DFT results

Task: estimate the PET-OMat-S (machine-learned potential) result for a neutral interstitial H atom (H_i) in Ba4Mg5La (space group P4/mmm) (relative to the pure elements, supercell of 40 atoms).
Answer: formation enthalpy -0.5 eV

Task: estimate the DFT (PBEsol) result for In substituting for Cd (site 1 of 3) in Cd3ZnSe4 (space group Pm) (1 in 12).
Answer: theoretical widest band gap in the vicinity of the Fermi level 0.515 eV and theoretical ε(lowest unoccupied) − ε(highest occupied) 0.000 eV

Task: estimate the r2SCAN meta-GGA result for Al-site Cd (CdAl) in TaIrCoAl (space group R3m) (site fraction 1/8).
Answer: unit cell dimension a 4.338 Å, c 10.64 Å, average distance from the impurity site to the 8 nearest atoms 2.729 Å and volumetric strain based on volume per atom 0.980 %

Task: estimate the r2SCAN meta-GGA result for YS2 (yttrium disulfide) (space group C2/m).
Answer: direction-averaged hole mass mh (harmonic mean) 0.945 m0

Task: estimate the r2SCAN meta-GGA result for a (0001) film of TiGe2 (about 11 Å thick).
Answer: E_vac − EF 4.1 eV

Q: What does HISS give for a (101)-oriented surface of Ca3Pd2 (space group P4/mbm) (14.5 Å slab) (remark: doubtful: it includes the strain energy of another functional's geometry)?
A: The surface formation energy is 0.8 J/m2.

Task: estimate the rVV10 result for a two-dimensional structure of UO2Br (space group Cmcm) (1 layer thick).
Answer: IP 5.8 eV

Task: estimate the DFT (PBEsol) result for a (110)-oriented surface of La2YNi (space group P4mm) (7.4 Å slab).
Answer: density of states N(E) averaged over approximately EF ± 0.2 eV 1.422 states/eV per atom